PBE gives Fe substituting for Zn in MgZnO2 (P-4m2) (1 in 8) a total spin magnetic moment of the cell of 4.074 μ_B and a maximum site-projected spin moment of 3.520 μ_B.
PBEsol predicts that a neutral Te vacancy defect (next to 3 Mo) in ordered W₀.₅Mo₀.₅SeTe (P3m1, #156) (cell size N_atoms = 24) (remark: doubtful) has a total spin magnetic moment of the cell of 0.109 μ_B and a maximum site-projected spin moment of 0.037 μ_B.
PBE predicts that an As substitutional on Se (site 1 of 2) in ordered GeS₀.₅Se₁.₅ (C2, #5) (doped with 16.7% arsenic) has a total spin magnetic moment of the cell of 1 μ_B and a maximum site-projected spin moment of 0.309 μ_B.
PBE+D3 predicts that a S substitutional on Cl in matlockite-type BaFCl (1 out of 8) has a total spin magnetic moment of the cell of 1 μ_B and a maximum site-projected spin moment of 0.949 μ_B.
PBEsol predicts that Sn substituting for Sb in a sheet of MnSb2F12 (16.7% Sn) has a total spin magnetic moment of the cell of 14 μ_B and a maximum site-projected spin moment of 4.070 μ_B.
PBEsol predicts that a neutral Ga-on-P antisite in ordered Ga₀.₇₅Al₀.₂₅P₀.₂₅As₀.₇₅ (Pm, #6) (cell size N_atoms = 32) (remark: doubtful) has a total spin magnetic moment of the cell of 0.295 μ_B and a maximum site-projected spin moment of 0.046 μ_B.
PBEsol predicts that a Ge substitutional on As (site 1 of 5) in In₃Ga₃As₅Sb (P3m1, #156) (1 out of 20) (remark: doubtful: the moment doesn't fit the electron count, so bands are partly filled on this k-mesh) has a total spin magnetic moment of the cell of 0.713 μ_B and a maximum site-projected spin moment of 0.053 μ_B.
PBE+D3(BJ) gives a Cl substitutional on Te (site 3 of 3) in ordered BiTe₀.₅Se₀.₅ (P3m1, #156) (1 out of 9) (remark: doubtful) a total spin magnetic moment of the cell of 0.082 μ_B and a maximum site-projected spin moment of 0.004 μ_B.
PBE+D2 predicts that a Zr substitutional on Sc in scandium aluminum oxide (ScAl₃O₆) (R3, #146) (1 out of 4) has a total spin magnetic moment of the cell of 1 μ_B and a maximum site-projected spin moment of 0.279 μ_B.
PBEsol predicts that Hg substituting for Ga (site 2 of 4) in InGa4AlSb6 (P3m1) (1 in 12) (remark: doubtful) has a total spin magnetic moment of the cell of 0.001 μ_B and a maximum site-projected spin moment of 0.000 μ_B.
LDA gives a neutral Co vacancy defect in cobalt blue (CoAl₂O₄) (cell size N_atoms = 28) (remark: doubtful: the moment doesn't fit the electron count, so bands are partly filled on this k-mesh) a total spin magnetic moment of the cell of 3.126 μ_B and a maximum site-projected spin moment of 2.741 μ_B.
r²SCAN predicts that a Sb substitutional on Sn in copper iron tin sulfide (Cu₂FeSnS₄) (Fmm2, #42) (1 out of 4) (remark: doubtful) has a total spin magnetic moment of the cell of 0.223 μ_B and a maximum site-projected spin moment of 3.267 μ_B.
PBEsol gives a vanadium substitutional on Ti in SrPbHfTiO₆ (I4̄, #82) (1 out of 4) a total spin magnetic moment of the cell of 1 μ_B and a maximum site-projected spin moment of 0.691 μ_B.
PBE+D3(BJ) predicts that a neutral As vacancy defect (site 2 of 5) in ordered In₀.₂Ga₀.₈As (Cm, #8) (cell size N_atoms = 30) (remark: doubtful: the moment doesn't fit the electron count, so bands are partly filled on this k-mesh) has a total spin magnetic moment of the cell of 0.778 μ_B and a maximum site-projected spin moment of 0.185 μ_B.
r²SCAN+rVV10 predicts that a Pb substitutional on In in ordered In₀.₅Ga₀.₅AlO₃ (Cm, #8) (1 out of 4) has a total spin magnetic moment of the cell of 1 μ_B and a maximum site-projected spin moment of 0.140 μ_B.
PBE predicts that a neutral Mg vacancy defect in magnesium zinc oxide (MgZn₂O₃) (P2₁, #4) (cell size N_atoms = 24) has a total spin magnetic moment of the cell of 1.998 μ_B and a maximum site-projected spin moment of 0.336 μ_B.